{"formula": "tetragonal Nb3IrPt2(101)", "sg": "P4/mmm, no. 123", "case": "8.2 Å film", "xc": "HSE06", "remark": "doubtful: it includes the strain energy of another functional's geometry", "surface energy [J/m²]": 2.90}
{"formula": "KICl2", "sg": "R-3m", "case": "neutral I interstitial, 28-atom cell", "xc": "r²SCAN+rVV10", "net spin moment of the cell [μB]": 1, "largest spin moment on one atom [μB]": 0.493}
{"formula": "monoclinic K2CdPbO4", "sg": "P2/m, no. 10", "case": "neutral K vacancy (VK) (site 2 of 2), 32-atom cell", "xc": "r²SCAN", "net spin moment of the cell [μB]": 1, "largest spin moment on one atom [μB]": 0.127}
{"formula": "triclinic Sn2Ge2RuP4", "sg": "P1, no. 1", "xc": "MS-PBEl", "computed band gap [eV]": 0.88}
{"formula": "triclinic Ge3Se5O", "sg": "P1, no. 1", "xc": "HSE06", "volume [Å³ per atom]": 25.6}
{"formula": "orthorhombic Ti3WSi8", "sg": "C222, no. 21", "case": "neutral Ti vacancy (VTi) (site 1 of 2), 24-atom cell", "xc": "HISS+SOC", "density of states within about 0.4 eV of the Fermi level [states/eV per atom]": 0.219}
{"formula": "Cs2KI3", "case": "film, in (11-20) orientation,, about 10 Å thick ({110} on the underlying cubic axes), with Tl for the outermost Cs", "xc": "SG4", "ionization potential [eV]": 5.41}
{"formula": "orthorhombic Ta2Nb3Ru(010)", "sg": "Cmmm, no. 65", "case": "6.8 Å film", "xc": "BEEF-vdW", "work function [eV]": 4.66}
{"formula": "cubic Yb4Rh7Sb6", "sg": "Im-3m, no. 229", "case": "Co-on-Rh substitution (CoRh) (6-fold site), 1 in 14", "xc": "PBEsol+SOC", "remark": "doubtful; 4f moments left out", "net spin moment of the cell [μB]": 1.524}
{"formula": "trigonal HfVS4", "sg": "P-3m1, no. 164", "xc": "PBEsol+DMFT", "largest lasting moment of a d shell in the paramagnet [μB]": 0.912, "largest instantaneous moment of a d shell [μB]": 1.920}
{"formula": "orthorhombic InAl4AsP4", "sg": "Imm2, no. 44", "xc": "r²SCAN", "mean electron effective mass [electron masses]": 0.34}
{"formula": "monoclinic Ba3SrCa2Pd3Ag3", "sg": "C2, no. 5", "xc": "LDA", "density of states within about 0.4 eV of the Fermi level [states/eV per atom]": 0.507}